Simulation summary

formula	space group	case	theory	site-averaged isomer shift δ_IS (rel. to Ru metal) [mm/s]
Ga2 Mn1 Ru3	Cmmm	99Ru nuclear gamma resonance (NGR) spectrum	DFT (r2SCAN)	-0.43